MgCrSn₄ (I4/mcm) by r2SCAN → partial DOS of Cr 3d states at EF per eV and Cr atom 0.73, partial DOS of Sn 5s states at EF per eV and Sn atom 0.085, partial DOS of Sn 5p states at EF per eV and Sn atom 0.43
BaNiIn (C2/m) by r2SCAN → width of the hyperbolic region 0.00 eV, mean ε2 over 800–2500 nm (interband only, no Drude term) 30
LaMoO₅ (P2₁/c) by r²SCAN shifted to the HSE06 gap → optical absorption edge at 1 μm⁻¹ (direct transitions only) 3.89 eV, calculated absorption onset relative to the band gap 0.16 eV, optical absorption edge at 10 μm⁻¹ (direct transitions only) 5.59 eV, α_dir(589 nm) 0.00 per μm, theoretical maximum power conversion efficiency of a 0.5 μm thick solar cell from direct absorption 0.1 %
CeYBiO₂ (I4mm) by r2SCAN → imaginary dielectric function ε2 (interband only) at 0.5 eV 15, imaginary dielectric function ε2 (interband only) at 0.75 eV 22, imaginary dielectric function ε2 (interband only) at 1 eV 4.7, imaginary dielectric function ε2 (interband only) at 1.25 eV 4.0, imaginary dielectric function ε2 (interband only) at 1.5 eV 3.2, imaginary dielectric function ε2 (interband only) at 2 eV 3.0